Simulation summary

Within evGW0@PBEsol, BiCsKMg2Sb (Aem2, No. 39) (on the lattice of RbKMg2BiSb) is found to have a computed minimum vertical band gap of 1.366 eV.